## monoclinic In7GaAs7Sb in Cm, Zn replacing In (ZnIn) (site 1 of 5), 1 out of 14
PBEsol results
calculated E_LUMO − E_HOMO: 0.000 eV

## cubic HfZrV4 in F-43m, neutral vanadium-site vacancy (v_{V}), 24-atom cell, chemical potentials of the pure elements
PBEsol results
formation energy: 2.06 eV

## tetragonal GdVO4 in I4_1/a, (001)-oriented surface, 11.3 Å slab
PBEsol results
surface energy: 0.73 J m⁻²

## Ti2NbCo3 in Imma
PET-OMat-S (machine-learned potential) results
formation energy from the elements: -0.31 eV per atom